SCAN predicts that GaSbTi6 (#187) (under 7.5 GPa pressure) has a near-Fermi-level density of states (DOS, window half-width ≈ 0.2 eV) of 0.913 states/eV per atom.
DFT (PBE) gives TaN (P63/mmc) a near-Fermi-level density of states (DOS, window half-width ≈ 0.2 eV) of 0.161 states/eV per atom.